Simulation summary

We ran PBE0-D3(BJ)//ωB97X-D3(BJ) on IrCl(CO)3 + SiCl2 → Ir(SiCl3)(CO)3 (insertion, gas phase) (remark: the same calculation in ωB97M-V missed its lab check on transition metals' reaction enthalpies) and found that its reaction enthalpy at 298 K is -226.2 kJ/mol.
We ran PBE0-D3(BJ) on the gas-phase reaction Zr(nPr)Cl3 → ZrHCl3 + propene (remark: not checked against measurements) and found that its reaction enthalpy at 298 K is 143.8 kJ/mol and its reaction entropy at 298 K and 1 bar is 160 J/(mol K).
We ran PW6B95-D3(BJ)//ωB97X-D3(BJ) on the gas-phase reaction MoCl5 + cyclo[CH2SiH2CH2SiH2] → Mo(CH2SiH2CH2SiH2Cl)Cl4 (second reactant: a molecular model of a carbosilane ring of two Si; surface modeled: a low-k organosilicate) (remark: not checked against measurements) and found that its reaction enthalpy at 298 K is -122.1 kJ/mol.
When the gas-phase reaction SiH3OH → SiH2O + H2 is calculated with rev-vdW-DF2//PBE0-D3(BJ) (remark: not checked against measurements), the reaction enthalpy at 298 K is 160.4 kJ/mol.
When the gas-phase reaction SiH3OCH(CH2N(CH3)2)(CH3) → CH3N(CH2)CH3 + SiH3OCHCH3 is calculated with ωB97M(2)//PBE0-D3(BJ) (remark: not checked against measurements), the reaction enthalpy at 298 K is 339.7 kJ/mol.
We ran PBE0-D3(BJ)//ωB97X-D3(BJ) on the gas-phase reaction HfI4 + cyclo[NHSiH2NHSiH2] → Hf(NHSiH2NHSiH2I)I3 (second reactant: a molecular model of a silazane ring of two Si; surface modeled: silicon nitride) (remark: not checked against measurements; the new group bends back onto the metal, which a surface may not allow; a structure keeps a stray imaginary mode) and found that its reaction enthalpy at 298 K is -106.5 kJ/mol.
We ran ωB97M(2)//PBE0-D3(BJ) on the gas-phase reaction Si(NHMe)(NMe2)3 → SiH(NMe2)3 + HN=CH2 (remark: not checked against measurements) and found that its reaction enthalpy at 298 K is 175.2 kJ/mol.
When the gas-phase reaction AlH2(iPr-amd) → AlH2(CH3CH(CH3)NC(CH3)NCHCH3) + CH3 (iPr-amd: N,N'-diisopropylacetamidinate) is calculated with ωB97M(2)//PBE0-D3(BJ) (remark: not checked against measurements; a structure keeps a stray imaginary mode), the reaction enthalpy at 298 K is 333.4 kJ/mol.
We ran CCSD(T)//PBE0-D3(BJ) on the gas-phase reaction WEt6 → WHEt5 + C2H4 (remark: not checked against measurements) and found that its reaction enthalpy at 298 K is 65.5 kJ/mol.
When the gas-phase reaction MoO2Br2 + Si(CH3)(OSiH3)3 → MoO(OSi(OSiH3)3)(CH3)Br2 (second reactant: a molecular model of a methyl; surface modeled: a low-k organosilicate) is calculated with PBE0-D3(BJ)//ωB97X-D3(BJ) (remark: not checked against measurements), the reaction enthalpy at 298 K is -33.5 kJ/mol.
When the gas-phase reaction S(NEtMe)2 → SH(NEtMe) + MeN=CHMe is calculated with r2SCAN-D4//PBE0-D3(BJ) (remark: not checked against measurements), the reaction enthalpy at 298 K is 39.0 kJ/mol.
When the gas-phase reaction CoCl2 + NH3 → CoCl(NH2) + HCl is calculated with ωB97M(2)//PBE0-D3(BJ) (remark: not checked against measurements), the reaction enthalpy at 298 K is 99.1 kJ/mol.